amorphous InGaZnO_x (In/Ga/Zn molar ratio 3/2/1), Ga atom (bonded to 4 O; 3.85 Å from the defect) at interstitial H (charge -1; as H on metal; nearest metals In at 1.8 Å, In at 1.9 Å, In at 2.7 Å, In at 3.0 Å and Zn at 3.2 Å) by LAK on r2SCAN geometries (remark: such values missed their lab check; a learned potential made the glass; usually not the lowest form at this charge) → ⁷¹Ga quadrupole coupling constant (C_Q) 12.6 MHz
the aqueous cleavage of the Si-N bond of Si(NHSiH3)(NH2)2-NHSiH3 (a cluster model of silicon nitride) by OH⁻ with N(CH3)4⁺, 3 further explicit waters, etchant at 1 mol/L, its parts already together, associative path by r2SCAN-D4/SMD//B3LYP-D4 (remark: this method missed its lab check; in ωB97M-V/SMD it lies below a neighboring minimum, so is no barrier from that side) → Gibbs energy ΔG of the Si–N bond-breaking transition state TS3 at 25 °C referenced to infinitely separated reactants 39.9 kJ mol⁻¹
o-hafnia (space group Pca21), W-on-Hf substitution, charge -2, spin 1, about C1 symmetry, nucleus: Hf with 7 O at 2.06 to 2.21 Å, 3.45 Å from the atom with the most spin by r2SCAN on HSE06 geometries (remark: hardly checked against measurements for such a metal; this charge is never the stable one; the electron may be partly the host's own; the isotropic part lacks core polarization) → ¹⁷⁷Hf isotropic hyperfine parameter a_iso 6.39 MHz, ¹⁷⁷Hf anisotropic hyperfine parameter b (A∥ = a + 2b) 0.21 MHz
a-SiO2 with 4.1 surface OH sites per nm², band of the Si-O stretch of O bonded to Hf and Si (the lower in wavenumber of 2 such; 3 modes per cell) at the reacting site after the step O-H* + (O)2Hf(NEtMe)2* → (O)3Hf(NEtMe)* + HNEtMe (earlier: Hf(NEtMe)4 binds at O-H and loses NEtMe as HNEtMe, then the grafted group loses NEtMe as HNEtMe to another O-H), 1.5 nm² cell by r2SCAN+rVV10 (remark: not checked against measurements; one small patch, and a learned potential made the glass; the product may have lower forms) → IR intensity per cell from the dynamic dipole normal to the surface 140 km/mol